Computed values

Task: estimate the r²SCAN with semicore states result for an O atom (bonded to 1 Ga and 2 Zn at 1.84 to 2.00 Å) in underdense amorphous InGaZnO4 of density 4.75 g/cm³ (quenched structure 8, no defects) (remark: such values missed their lab check; a learned potential made the glass).
Answer: C_Q(¹⁷O) 4.77 MHz

Task: estimate the r²SCAN+rVV10 result for polar o-HfO2 with 3.12% of the cations replaced by Ba and 1.56% of the O sites left vacant as compensation ((111) layer under equibiaxial strain of +2%, one Hf31BaO63 special quasi-random cell, domain-wall-free switching with interchange of spacer and polar sublayers) (remark: not checked against measurements).
Answer: activation barrier for ferroelectric switching 67.5 meV per formula unit, energy difference between the reversed and initial states at fixed dopant positions 18.6 meV per formula unit, ½ΔP on switching, c-axis component 45.0 μC cm⁻² and out-of-plane component of the spontaneous polarization (Ps) 25.6 μC cm⁻²